DFT results

We ran RPBE on r2SCAN geometries on Ge diffusion via vacancies in N3 Nb4 (space group I4/mmm) (on Nb's site, paired with a vacancy of Nb) (remark: not checked against measurements; activation energies built on it missed their lab check) and found that its in-plane migration barrier, (001) plane is 3.26 eV, its upper bound on the 3D migration barrier is 3.80 eV and its highest transition-state energy among the impurity hops, referenced to the ground-state impurity–vacancy complex is 2.26 eV.

When the etch step (*O)3SiF + Cl(g) → (*O)2SiClF + *O• (Cl• breaking the Si-O back bond, from the Si side) on amorphous SiO₂ surface with an F coverage of 4.1 nm⁻² (at a site where one Si atom starts bonded to F at 1.56, O at 1.61, O at 1.62, O at 1.63 Å, 1.45 nm² cell) is calculated with rev-vdW-DF2//r2SCAN+rVV10 (remark: r2SCAN+rVV10 missed its lab check on barriers; one patch of a glass that a learned potential made; one site of one small amorphous model; semilocal DFT tends to lower or remove radicals' barriers; the surface is metastable, as it has a lower form), the activation barrier relative to the adsorbed state is 1.02 eV, the backward reaction barrier is 0.25 eV and the Ea,overall (largest rise from any state to a later one) is 1.02 eV.

We ran r2SCAN on r2SCAN+rVV10 geometries on a C atom (in C6H17HfN2O; bonded to 2 H, N and C; one of 2 alike) of the adsorbed product of the step O-Hf(NEtMe)3* + H2O → O-Hf(NEtMe)2(OH)* + HNEtMe (earlier: Hf(NEtMe)4 binds at O-H and loses NEtMe as HNEtMe) on (0001) face of hexagonal-phase La₂O₃ after hydroxylation, with OH at an areal density of 10.0 nm⁻² (coverage 0.83 per nm²) (remark: one of several forms of this termination; the surface is metastable, as it has a lower form; the product may have lower forms; a little less sure, as it converged slowly) and found that its Bader charge on C in the core-hole state, including the charge of the hole is -0.72 e and its Bader electrons gained by the adsorbate upon core-hole creation (overestimates the charge transfer) is 0.13.

When Pca2₁ HfO₂ with 12.5% Ti on the cation sites ((001) film at 0% biaxial strain, one quasi-random Hf28Ti4O64 cell, uniform polarization reversal with oxygen crossing the cation planes, through Pbcm) is calculated with DFT-r2SCAN (remark: not checked against measurements), the polarization reversal barrier is 152.8 meV per formula unit, the energy of the polarization-reversed state with respect to the starting state, for a fixed dopant arrangement is 0.1 meV per formula unit and the spontaneous polarisation along c, taken as half the switched charge is 72.8 μC cm⁻².